| formula | symmetry | case | theory | remark | surface energy [J/m2] |
|---|---|---|---|---|---|
| TaN | P-62m | (11-22) surface | DFT-r2SCAN | - | 2.7 |
| Sr3AlN3 | P63/m | (0001) surface | DFT-r2SCAN | - | 0.6 |
| F3 In1 Sn1 | Cm, #8 | (001) slab | r2SCAN+rVV10 | - | 0.1 |
| H3 O6 P2 Rb1 | P-1, #2 | (111) slab | r2SCAN+rVV10 | - | 0.3 |
| Mn1 Si6 V2 | C222, #21 | (100) slab | DFT-r2SCAN | - | 2.0 |
| Tl4SeI2 | Cmce | (201) surface | r2SCAN+rVV10 | perhaps lowered by a distortion | 0.1 |
| NaRhPb2 | Cmcm | (170) surface | DFT-r2SCAN | - | 0.5 |
| B3 W2 | Imm2, #44 | (114) slab | DFT-r2SCAN | - | 2.8 |
| Ga1 H1 S2 | Pna2_1, #33 | (010) slab | DFT-r2SCAN | - | 0.3 |
| Ba1 Ca1 Mo1 O6 Sr1 | F-43m, #216 | (110) slab | DFT-r2SCAN | - | 1.0 |
| Co2 Fe8 Ga1 | C2/m, #12 | (001) slab | DFT-r2SCAN | - | 2.3 |
| Li2 S3 Sb1 | P-1, #2 | (010) slab | DFT-r2SCAN | - | 0.2 |
| As2 S5 | Fdd2, #43 | (111) slab | r2SCAN+rVV10 | may be polar | 0.3 |
| Ag4HgGe2S7 | Cc | (11-1) surface | DFT-r2SCAN | may be polar | 0.3 |
| Zn1 Zr2 | I4/mmm, #139 | (105) slab | DFT-r2SCAN | - | 1.8 |
| Cd4 S3 Se1 | Pmn2_1, #31 | (210) slab | r2SCAN+rVV10 | - | 0.5 |